First-principles data

At the r2SCAN+rVV10 level, a rearranged form of amorphous SiO2 with free OH, after adsorbing 4.1 HCl per nm² (1.45 nm² cell) (remark: a rebuilt layer, which a real surface needn't reach; from a provisional projection; one patch of a glass that a learned potential made) shows an average Cl–Si ICOHP of added Cl bonded to 1 Si of -8.05 eV and an average Cl–Si ICOBI of added Cl atoms coordinated to 1 Si of 0.90.
At the HSE06 ΔSCF on r2SCAN+rVV10 geometries level, a C atom (bonded to H and 2 N) of intact adsorbed imidazole on amorphous Al2O3 with 7.2 OH per nm² (coverage 0.90 per nm²) (remark: one small patch, and a learned potential made the glass; the surface is metastable, as it has a lower form) shows a C 1s binding energy (referenced to the vacuum level of the adsorbate-free surface, calibrated to one measured line) of 292.63 eV.
According to scalar-relativistic r2SCAN, an isolated pair of neutral Lu and Bi atoms (lowest electronic state found, head-on collision, by centre-of-mass energy) (remark: not checked against measurements) has a distance of closest approach at 300 eV of 1.028 Å, a distance of closest approach at 1000 eV of 0.780 Å and a distance of closest approach at 3000 eV of 0.589 Å.
At the rev-vdW-DF2 level, solid Ti(C5Me5)2(OtBu) (molecular solid, P21/c, 4 f.u. per primitive cell) shows a mean distance between bonded titanium and oxygen atoms of 1.871 Å, a mean distance between bonded titanium and carbon atoms of 2.432 Å, a closest intermolecular C···H contact of 2.51 Å, a shortest intermolecular H···H distance of 2.16 Å and a shortest intermolecular C···C distance of 3.57 Å.
At the r2SCAN on HSE06 geometries level, a vacancy–Al defect pair (V_C–Al_Si) in 4H-SiC (P6_3mc, no. 186) (4H polytype, charge 0, spin 1/2, on the hexagonal site of C and the quasi-cubic site of Si, about Cs symmetry, nucleus: C with 4 Si at 1.87 to 1.89 Å, 1.87 Å from the atom with the most spin) shows a Voronoi atomic spin population ρ of 0.050 electrons.
According to optB88-vdW//rev-vdW-DF2, Al(CH3CH(CH2)CH3)F2 adsorbed on Al-terminated γ-TiAl(110) (remark: the same calculation in rev-vdW-DF2 missed its lab check on binding energies) has a free energy of adsorption with harmonic vibrational contributions at 200 °C and 10 Pa of -0.71 eV, a free energy of adsorption with harmonic vibrational contributions at 300 °C and 10 Pa of -0.43 eV and a free energy of adsorption with harmonic vibrational contributions at 400 °C and 10 Pa of -0.15 eV.
According to ωB97M-V/SMD//B3LYP-D4 with no outer waters, aqueous [Cu(C6H6O7)(H2O)3] (octahedral, doublet, ligand bound by 1 alcohol OH and 2 carboxyl O, protonated at carboxyl O and coordinated alcohol O; ligand, in any protonation state: citrate) has a partial charge on Cu from IAO population analysis of 1.43 e, an intrinsic atomic orbital charge on the citrate ligand of -1.65 e, an average IAO charge per water ligand of 0.07 e, a most positive H atomic charge (IAO) of 0.438 e and an integrated spin density on Cu of 0.77.
At the ωB97M-V//ωB97X-D3(BJ) level, electron-induced dipolar dissociation (DD) of an isolated Zn(NiPr2) molecule into Zn⁺ and [NiPr2]⁻ (remark: not checked against measurements) shows a thermodynamic threshold energy at 0 K of 9.14 eV.